DFT results

We ran rev-vdW-DF2 on cyclo[C(CH2CH3)CH2CH2CH2CH2CH]* on Ru(10-15) and found that its ZPE change on adsorption is -0.1 eV, its net QTAIM charge on the adsorbate is -0.19 e, its work function change upon adsorption at one adsorbate per 1.35 nm² is -0.86 eV and its ω_max of the adsorbate (harmonic) is 3025 cm⁻¹.